First-principles data

With hybrid DFT (HSE06), we obtain for C_O–F_O in ordered Hf0.5Zr0.5O2 in Pc (polar orthorhombic phase, Hf and Zr in alternate (001) planes, charge 0, spin 1/2, on the O site with 1 Hf and 2 Zr at a mean 2.11 Å and the O site with 2 Hf and 2 Zr at a mean 2.19 Å, about C1 symmetry, nucleus: O with 2 Hf at 2.12 to 2.23 Å and 2 Zr at 2.15 to 2.27 Å, 2.55 Å from the atom with the most spin) (remark: this charge is never the stable one) a principal component of A(¹⁷O) with the smallest absolute value of -14.4 MHz, an intermediate-magnitude principal value of the ¹⁷O hyperfine tensor of -14.5 MHz, a largest-magnitude principal value of the ¹⁷O hyperfine tensor of -39.7 MHz and an A_iso^core(¹⁷O) of 6.45 MHz.
Calculations on S_O–Ti_Hf in monoclinic hafnium(IV) oxide in P21/c (charge -1, spin 1/2, on the O site with 3 Hf at a mean 2.08 Å, about C1 symmetry, nucleus: O with 1 Ti at 2.02 Å and 3 Hf at 2.10 to 2.20 Å, 2.02 Å from the atom with the most spin) with hybrid DFT (HSE06) yield a principal component of A(¹⁷O) with the smallest absolute value of -3.07 MHz, an intermediate-magnitude principal value of the ¹⁷O hyperfine tensor of 4.20 MHz, a largest-magnitude principal value of the ¹⁷O hyperfine tensor of 5.65 MHz and an A_iso^core(¹⁷O) of 1.13 MHz.
Calculations on a vacancy of Al next to interstitial H in theta-Al2O3 in C2/m (charge 0, spin 1, on the Al site with 4 O at a mean 1.77 Å, about C1 symmetry, nucleus: O with 3 Al at 1.80 to 1.94 Å, 4.78 Å from the atom with the most spin) with hybrid DFT (HSE06) yield a principal component of A(¹⁷O) with the smallest absolute value of 12.5 MHz, an intermediate-magnitude principal value of the ¹⁷O hyperfine tensor of 12.7 MHz, a largest-magnitude principal value of the ¹⁷O hyperfine tensor of -101 MHz and an A_iso^core(¹⁷O) of 32.0 MHz.